Computed values

GeSnS2Se2, two-dimensional structure; PBEsol; average nearest-neighbor distance ⟨dNN⟩: 2.497 Å; thickness d from the bottommost to the topmost atom: 3.109 Å; cell length a: 3.613 Å; b: 6.249 Å; average nearest-neighbor distance at the 6-coordinate Ge site: 2.519 Å
ordered Mg0.75Hg0.25S in No. 156, on the lattice of Cd3HgS4; r2SCAN; average nearest-neighbor distance ⟨dNN⟩: 2.541 Å; average nearest-neighbor distance at the 4-coordinate Mg site: 2.534 Å
K3ZnH5 in No. 140, +1.5% biaxial strain in the (001) plane, other dimensions held; PBEsol; average nearest-neighbor distance ⟨dNN⟩: 2.128 Å; d_min(H–first shell): 1.646 Å; first-shell H bond distance (max.): 2.748 Å
ordered MgS0.5Se0.5 in No. 115, +1% uniaxial strain along [110], other dimensions held; PBEsol; average nearest-neighbor distance ⟨dNN⟩: 2.495 Å; d_min(S–first shell): 2.473 Å; first-shell S bond distance (max.): 2.473 Å
trigonal Te in P3121, -2.25% uniaxial strain along [11-20], other dimensions held; PBEsol; average nearest-neighbor distance ⟨dNN⟩: 2.913 Å; d_min(Te–first shell): 2.911 Å; first-shell Te bond distance (max.): 2.917 Å
LiFeC2O6 in No. 155, +1.5% uniaxial strain along [0001], other dimensions held; PBE; average nearest-neighbor distance ⟨dNN⟩: 1.472 Å; d_min(C–first shell): 1.297 Å; first-shell C bond distance (max.): 1.297 Å
TlGaAlSb3 in Imm2, on the lattice of InGaAlSb3; PBEsol; average nearest-neighbor distance ⟨dNN⟩: 2.685 Å; average nearest-neighbor distance at the 4-coordinate Tl site: 2.820 Å
MoTiTe4 in P-3m1, on the lattice of HfTiTe4; rev-vdW-DF2; average nearest-neighbor distance ⟨dNN⟩: 2.794 Å; average nearest-neighbor distance at the 6-coordinate Mo site: 2.795 Å